{"compound": "TiPd7", "space_group": "C2/m", "method": "r²SCAN", "near-Fermi-level density of states (DOS, window half-width ≈ 0.4 eV) [states/eV per atom]": 0.815}
{"compound": "ScMnNi4", "space_group": "F-43m", "system": "Cu substituting for Ni, 1 in 16", "method": "LDA", "near-Fermi-level density of states (DOS, window half-width ≈ 0.4 eV) [states/eV per atom]": 0.825, "DOS spin polarization near EF [%]": -34.88, "total spin moment per cell [μB]": 20.79, "max. atomic spin moment ms [μB]": 4.021}
{"compound": "monoclinic WTaSi₄", "space_group": "C2/m", "system": "neutral vacant Ta site, supercell of 36 atoms", "method": "HISS", "near-Fermi-level density of states (DOS, window half-width ≈ 0.4 eV) [states/eV per atom]": 0.220}
{"compound": "hexagonal dihafnium sulfide", "space_group": "P6₃/mmc", "method": "LDA", "near-Fermi-level density of states (DOS, window half-width ≈ 0.4 eV) [states/eV per atom]": 0.481}
{"compound": "Cu3Au-type Cu₃Pd", "system": "Bi substituting for Cu, 1 in every 24 substituted", "method": "LDA", "near-Fermi-level density of states (DOS, window half-width ≈ 0.4 eV) [states/eV per atom]": 0.294}
{"compound": "tetragonal SbVO₄", "space_group": "I4₁md", "system": "neutral vanadium on the Sb site, supercell of 24 atoms", "method": "GGA-PBEsol", "near-Fermi-level density of states (DOS, window half-width ≈ 0.4 eV) [states/eV per atom]": 0.399, "DOS spin polarization near EF [%]": 88.31, "total spin moment per cell [μB]": 7.94, "max. atomic spin moment ms [μB]": 1.386}
{"compound": "Sc4SbTe3", "space_group": "I4/mmm", "system": "neutral Te vacancy (site 1 of 2), 32-atom cell", "method": "r2SCAN-L", "near-Fermi-level density of states (DOS, window half-width ≈ 0.4 eV) [states/eV per atom]": 0.714}
{"compound": "rhombohedral MoZr₂Ti₂C₅", "space_group": "R3m", "system": "neutral Ti on the Zr site (site 1 of 2), supercell of 40 atoms", "method": "r²SCAN", "near-Fermi-level density of states (DOS, window half-width ≈ 0.4 eV) [states/eV per atom]": 0.234}